TPSS gives a neutral vacant arsenic site (VAs) in SrAs in Immm (32-atom cell) (remark: doubtful: the moment doesn't fit the electron count, so bands are partly filled on this k-mesh) a M_tot per cell of 0.500 Bohr magnetons and a largest atomic spin magnetic moment of 0.042 Bohr magnetons.
r2SCAN gives zinc on the gallium site (ZnGa) in H3GaNF3 in C2 (1 in 6) a M_tot per cell of 1 Bohr magnetons and a largest atomic spin magnetic moment of 0.206 Bohr magnetons.
PBEsol predicts that P substituting for O (site 4 of 4) in SrAl4O7 in C2/c (1 in 14) has a M_tot per cell of 1 Bohr magnetons and a largest atomic spin magnetic moment of 0.367 Bohr magnetons.
PBEsol+D3(BJ) predicts that a chlorine substitutional (ClC) in carbon (C) in Fd-3m (1 in 54) (remark: doubtful) has a M_tot per cell of 0.331 Bohr magnetons and a largest atomic spin magnetic moment of 0.035 Bohr magnetons.
OFR2 gives Au substituting for Zn (site 4 of 4) in Zn4STe3 in P3m1 (1 in 16) (remark: doubtful: the moment doesn't fit the electron count, so bands are partly filled on this k-mesh) a M_tot per cell of 0.557 Bohr magnetons and a largest atomic spin magnetic moment of 0.083 Bohr magnetons.
PBEsol+U predicts that Ge substituting for In in wolframite InTaO4 in P2/c (1 in 4) (remark: doubtful: the moment doesn't fit the electron count, so bands are partly filled on this k-mesh) has a M_tot per cell of 0.502 Bohr magnetons and a largest atomic spin magnetic moment of 0.158 Bohr magnetons.
PBEsol gives a neutral vacant cesium site (VCs) in RhCs2F4Cl2 in I4/mmm (36-atom cell) a M_tot per cell of 5 Bohr magnetons and a largest atomic spin magnetic moment of 0.704 Bohr magnetons.
r2SCAN gives beryllium on the silicon site (BeSi) in eulytine (bismuth orthosilicate) (1 in 6) a M_tot per cell of 2 Bohr magnetons and a largest atomic spin magnetic moment of 0.147 Bohr magnetons.